Simulation summary

1. KI in P6̄m2, no. 187: r²SCAN energy of formation -1.7 eV/atom; vs experiment: KI (Fm-3m): formation enthalpy = -327.9 kJ/mol, or -1.699 eV/atom (298 K)
2. Eu₄Bi₂O in I4/mmm, no. 139: r²SCAN energy of formation -1.7 eV/atom
3. SmNi₃Zn₂ in P6/mmm, no. 191: GGA-PBE energy of formation -0.4 eV/atom
4. Mn₃CoSb₂ in R3m, no. 160: r²SCAN energy of formation -0.2 eV/atom
5. FePdOCl₃ in Pm, no. 6: r²SCAN+U+rVV10 energy of formation -0.9 eV/atom
6. Cs₄Pb₉ in I4mm, no. 107: GGA-PBE energy of formation -0.2 eV/atom
7. La₂Fe₅Ni₁₂ in R3̄m, no. 166: r²SCAN energy of formation -0.1 eV/atom
8. YNi₄Si in Cmmm, no. 65: r²SCAN energy of formation -0.6 eV/atom
9. Cu₂IO₆ in C2, no. 5: r²SCAN+rVV10 energy of formation -0.5 eV/atom
10. Li3BiF6 in Cmc21: r²SCAN energy of formation -2.9 eV/atom
11. FeRhSb in F-43m: r²SCAN energy of formation -0.2 eV/atom
12. UHfTa₂C₄ in P6₃/mmc, no. 194: r²SCAN energy of formation -0.5 eV/atom